Computed values

We ran PBEsol+DMFT on O substituting for N in Ca2RhPdN in P4/mmm (1 in 6) and found that its largest lasting magnetic moment of any d shell in the paramagnetic regime is 0.094 Bohr magnetons and its max. instantaneous d moment is 1.200 Bohr magnetons.

When the InFeHf₂(110) surface in P4/mmm (thickness t = 10.7 Å) is calculated with HSE, the density of states within about 0.2 eV of the Fermi energy is 0.496 states/eV per atom.

When RbYIn2I6 in R3 is calculated with PET-MAD-S 1.6 (machine-learned potential), the G_H is 1.89 GPa, the isotropic Young's modulus in the Voigt–Reuss–Hill (VRH) scheme is 5.32 GPa, the C11 is 12.93 GPa, the C12 is 11.51 GPa, the C13 is 7.49 GPa and the C33 is 11.10 GPa.

When platinum replacing palladium (site 3 of 5) in Sn₃Pd₁₂W in P4/mmm (8.33% Pt-doped) is calculated with HSE, the density of states within about 0.4 eV of the Fermi energy is 0.383 states/eV per atom.

We ran GGA-PBEsol on a neutral titanium-on-molybdenum antisite (site 4 of 4) in Mo₆NbTi in Amm2 (32-atom cell, chemical potentials of the pure elements) and found that its formation energy is -0.03 eV.

We ran r²SCAN on a sheet of TaSn2S4Se2 and found that its lattice parameter a is 3.607 angstrom, its lattice constant b is 19.74 angstrom and its geometric thickness (center to center of the outermost atoms) is 3.151 angstrom.

We ran optB86b-vdW on titanium replacing yttrium (9-fold site) in Y₂I₃ in C2/m (1/12 substitution) (remark: doubtful: it includes the strain energy of another functional's geometry) and found that its energy of substitution is 1.65 eV.

When a neutral ruthenium vacancy (next to 2 Mo, 5 Ru, 2 Ta and 4 W) in Ru₅MoW₂Ta₂ in P2/m (30 atoms/cell) is calculated with HSE, the density of states within about 0.4 eV of the Fermi energy is 0.358 states/eV per atom.